First-principles data

Within RPBE ΔSCF on r2SCAN+rVV10 geometries, an N atom (bonded to 2 C and Zr, and to Ta of the surface; N-C 1.47 to 1.48 Å, N-Zr 2.18 Å, N-surface Ta 2.34 Å) of intact adsorbed Zr(NEtMe)4 on clean (100) facet of the cubic polymorph of TaN (distorted structure) (surface coverage 0.65 nm⁻²) (remark: not checked against measurements; the thin slab distorts; the surface is metastable, as it has a lower form; the slab is probably too thin, so it may be 0.4 eV off; the hole is probably overscreened in this small cell) is found to have a core-level N 1s binding-energy shift (relative to N bonded to 2 C and Zr in gaseous Zr(NEtMe)4, after adding the adsorbate-free surface's work function) of 0.08 eV.
Within r2SCAN ΔSCF on r2SCAN+rVV10 geometries, an N atom (in CH6AlN2; bonded to H, N and Al; accepting an H bond from O) of the adsorbed product of the step O-AlMe2* + N2H4 → O-AlMe(NHNH2)* + CH4 (earlier: AlMe3 monomer binds at O-H and loses Me as CH4) on α-cristobalite SiO$_2$(101) surface with 4.9 single silanol groups per nm² (surface coverage 0.61 nm⁻²) (remark: not checked against measurements; the product may have lower forms) is found to have a N 1s XPS chemical shift referenced to the N atom bonded to N and 2 H in the free N$_2$H$_4$ molecule of -0.91 eV, an initial-state N 1s binding energy shift with respect to N bound to 2 H and another N in gaseous N$_2$H$_4$ of 0.73 eV and a N 1s final-state shift vs. N with 2 H and one N as nearest neighbors in N$_2$H$_4$ vapor of -1.64 eV.
Within HSE06 ΔSCF on r2SCAN+rVV10 geometries, an N atom (bonded to 2 C and Si, and to Hf of the surface) of intact adsorbed SiMe2(NMe2)2 on clean m-HfO$_2$(001) (surface coverage 0.95 nm⁻²) (remark: not checked against measurements; the surface is metastable, as it has a lower form; a bond of the surface opens) is found to have a N 1s core-level shift with respect to N bound to 2 C and Si in gaseous bis(dimethylamino)dimethylsilane of 1.42 eV.
Within HSE06 ΔSCF on r2SCAN geometries, hafnium substituting for aluminum next to zinc substituting for aluminum ($\mathrm{Hf_{Al}}$–$\mathrm{Zn_{Al}}$) in AlN (aluminium nitride) (charge 0, atom: N with 2 Al at 1.86 Å, 1 Hf at 2.00 Å and 1 Zn at 2.06 Å, 2.0 Å from the defect) (remark: such values missed their lab check) is found to have a ΔE$_B$(N 1s) relative to the perfect crystal of -0.20 eV.
An N atom (bonded to N) of intact adsorbed N2O on clean m-ZrO$_2$($\bar{1}$11) (surface coverage 0.75 nm⁻²) was studied in r2SCAN ΔSCF on r2SCAN+rVV10 geometries (remark: not checked against measurements; less sure, as electrons probably drifted into a level that the hole pulls down), where its ΔBE(N 1s) vs. N bonded to N in N$_2$O(g) equals -1.22 eV and its final-state relaxation contribution to the N 1s chemical shift referenced to N bonded to N in the free N$_2$O molecule equals -2.08 eV.
An N atom (bonded to 4 Ga at 1.93 to 1.97 Å; 3.9 Å from the defect's centre; 1.4 Å into the GaN from the interface at the Ga face (0001) of GaN) at an O vacancy with added 2 F (charge 0; 0.9 Å into the amorphous SiO2 from the interface at the Ga face (0001) of GaN) in a stack of SiO2 on the polar faces of GaN was studied in HSE06 ΔSCF (remark: atoms' shifts narrowly missed their lab check; one small model of the interface), where its N 1s core-level shift relative to the same atom in the defect-free structure equals -0.31 eV.
Within r2SCAN ΔSCF on HSE06 geometries, an N atom (bonded to 3 Ga at 1.84 to 1.85 Å; 0.0 Å from the defect's centre; 1.0 Å into the Al0.25Ga0.75N from the interface at the N face (000-1) of Al0.25Ga0.75N) at an N dangling bond (backed by three Ga) (charge -1; 1.0 Å into the Al0.25Ga0.75N from the interface at the N face (000-1) of Al0.25Ga0.75N) in a stack of Si$_3$N$_4$ on polar-face Al$_{0.25}$Ga$_{0.75}$N (remark: atoms' shifts narrowly missed their lab check; one small model of the interface) is found to have an E$_B$(N 1s) − ⟨E$_B$⟩(N 1s inside defect-free Al$_{0.25}$Ga$_{0.75}$N) of -1.47 eV.
An N atom (in H3N2; bonded to 2 H and N, and to Ti of the surface) of the adsorbed product of the step N2H4 → NHNH2* + H* (N2H4 dissociates at a bond to H) on bare, unpassivated (100) TiN (surface coverage 0.86 nm⁻²) was studied in PBEsol ΔSCF on r2SCAN+rVV10 geometries (remark: not checked against measurements; the program warned about the relaxation's electronic state; the product may have lower forms), where its N 1s binding energy shift with respect to N bound to 2 H and another N in gaseous N$_2$H$_4$ (adsorbate-free surface's work function added) equals -2.38 eV.
An N atom (bonded to 3 Si at 1.79 to 1.82 Å; 2.3 Å from the defect's centre; 4.8 Å into the amorphous Si3N4 from the interface at the Ga face (0001) of GaN) at an N vacancy (charge +1; 3.7 Å into the amorphous Si3N4 from the interface at the Ga face (0001) of GaN) in a stack of Si3N4 on the polar faces of GaN was studied in r2SCAN ΔSCF on HSE06 geometries (remark: atoms' shifts narrowly missed their lab check; one small model of the interface; includes a wider rearrangement of the stack; a lower structure may be missing; includes this model's interface dipole), where its E$_B$(N 1s) − ⟨E$_B$⟩(N 1s inside defect-free GaN) equals 0.71 eV.
Within PBEsol ΔSCF on r2SCAN geometries, magnesium substituting for gallium next to silicon substituting for gallium ($\mathrm{Mg_{Ga}}$–$\mathrm{Si_{Ga}}$) in GaN (gallium(III) nitride) (charge 0, atom: N with 1 Si at 1.74 Å, 2 Ga at 1.97 to 1.98 Å and 1 Mg at 2.09 Å, 1.7 Å from the defect) (remark: such values missed their lab check) is found to have a ΔE$_B$(N 1s) relative to the perfect crystal of -0.07 eV.
Within PBEsol ΔSCF on r2SCAN+rVV10 geometries, an N atom (in C11H24N3Zr; bonded to H, 2 C and Zr) of reacted ZrCp(NMe2)3 (turned into C11H24N3Zr (with H from the slab, on O)) on (0001) surface of β-Si$_3$N$_4$ with OH and NH coverages of 6.0 and 6.0 nm⁻² (surface coverage 0.67 nm⁻²) (remark: not checked against measurements; the surface is metastable, as it has a lower form; other products may be lower) is found to have a N 1s core-level shift (CLS) vs. gas-phase CpZr(NMe2)3 N bonded to 2 C and Zr, mean of 3 alike atoms of 2.15 eV.
An N atom (bonded to C and Ta) of intact adsorbed Ta(NtBu)(NEt2)3 on clean Si(100)-p(2×2) surface with asymmetric dimers (surface coverage 0.42 nm⁻²) was studied in r2SCAN ΔSCF on r2SCAN+rVV10 geometries (remark: not checked against measurements; at best metastable, as a reacted form is lower), where its core-level N 1s binding-energy shift (relative to N bonded to C and Ta in gaseous Ta(NtBu)(NEt2)3) equals 0.76 eV, its initial-state part of the N 1s shift (relative to N bonded to C and Ta in gaseous Ta(NtBu)(NEt2)3) equals 2.24 eV and its final-state (screening) part of the N 1s shift (relative to N bonded to C and Ta in gaseous Ta(NtBu)(NEt2)3) equals -1.48 eV.